{"formula": "Na2Se2", "sg": "P-62m", "xc": "r2SCAN + spin-orbit coupling", "valence-band spin splitting [meV]": 0.00, "spin splitting of the conduction band [meV]": 0.00}
{"formula": "trigonal ordered Cs1.5K0.5MoS4", "sg": "P-3m1", "xc": "r2SCAN + spin-orbit coupling", "valence-band spin splitting [meV]": 0.00, "spin-splitting coefficient α_VB [eV Å]": 0.00, "spin splitting of the conduction band [meV]": 0.00, "spin-splitting parameter α of the conduction band [eV Å]": 0.00}
{"formula": "rhombohedral ordered MgTe0.5S0.5", "sg": "R3m", "xc": "r2SCAN + spin-orbit coupling", "valence-band spin splitting [meV]": 0.00, "spin splitting of the conduction band [meV]": 0.00}
{"formula": "Mg3B7O13Cl", "sg": "F-43c", "xc": "r2SCAN + spin-orbit coupling", "valence-band spin splitting [meV]": 2, "spin splitting of the conduction band [meV]": 0.00}
{"formula": "β-antimony tetroxide", "xc": "r2SCAN + spin-orbit coupling", "valence-band spin splitting [meV]": 0.00, "spin-splitting coefficient α_VB [eV Å]": 0.00, "spin splitting of the conduction band [meV]": 0.00, "spin-splitting parameter α of the conduction band [eV Å]": 0.00}
{"formula": "monoclinic BaLaCdTaO6", "sg": "Cm", "xc": "r2SCAN + spin-orbit coupling", "valence-band spin splitting [meV]": 12, "spin-splitting coefficient α_VB [eV Å]": 0.28, "spin splitting of the conduction band [meV]": 98}
{"formula": "LiTl3F4", "sg": "Pmn21", "xc": "r2SCAN + spin-orbit coupling", "valence-band spin splitting [meV]": 3, "spin-splitting coefficient α_VB [eV Å]": 0.06, "spin splitting of the conduction band [meV]": 47}
{"formula": "cubic TlAlO2", "sg": "Fd-3m", "xc": "r2SCAN + spin-orbit coupling", "valence-band spin splitting [meV]": 0.00, "spin-splitting coefficient α_VB [eV Å]": 0.00, "spin splitting of the conduction band [meV]": 0.00, "spin-splitting parameter α of the conduction band [eV Å]": 0.00}
{"formula": "triclinic Cs4Al2S5", "sg": "P-1", "xc": "r2SCAN + spin-orbit coupling", "valence-band spin splitting [meV]": 0.00, "spin-splitting coefficient α_VB [eV Å]": 0.00, "spin splitting of the conduction band [meV]": 0.00, "spin-splitting parameter α of the conduction band [eV Å]": 0.00}
{"formula": "monoclinic zirconium triselenide", "sg": "P2_1/m", "xc": "r2SCAN + spin-orbit coupling", "valence-band spin splitting [meV]": 0.00, "spin-splitting coefficient α_VB [eV Å]": 0.00, "spin splitting of the conduction band [meV]": 0.00, "spin-splitting parameter α of the conduction band [eV Å]": 0.00}
{"formula": "tetragonal Sr2Pa2O5Se2", "sg": "I4/mmm", "xc": "r2SCAN + spin-orbit coupling", "valence-band spin splitting [meV]": 0.00, "spin-splitting coefficient α_VB [eV Å]": 0.00, "spin splitting of the conduction band [meV]": 0.00, "spin-splitting parameter α of the conduction band [eV Å]": 0.00}
{"formula": "cubic Cs2AgLaBr6", "sg": "Fm-3m", "xc": "r2SCAN + spin-orbit coupling", "valence-band spin splitting [meV]": 0.00, "spin-splitting coefficient α_VB [eV Å]": 0.00, "spin splitting of the conduction band [meV]": 0.00, "spin-splitting parameter α of the conduction band [eV Å]": 0.00}